Simulation summary

Formula & Space group & Functional & Computed bandgap energy [eV] & observed \\
\hline
AgZn$_2$InS$_4$ & I$\bar{4}$, tetragonal & DD-r2SCANH with spin-orbit coupling & 2.5 & Ag0.5In0.5ZnS2 (alloy): optical gap 1.95 eV (solid solution of ZnS and AgInS2) \\